Computed values

When a single Mo adatom at a close-packed step on Mo(110) with 50% Ru in the edge row, at every other site is calculated with r2SCAN+rVV10 (remark: the slab's magnetism may be an artefact; the added element's arrangement is assumed), the minimum Mo distance at the step's foot is 2.37 Å, the AIM atomic charge at the step's foot is -0.07 e and the magnitude of the Hirshfeld-partitioned spin moment at the step foot is 0.01 Bohr magnetons.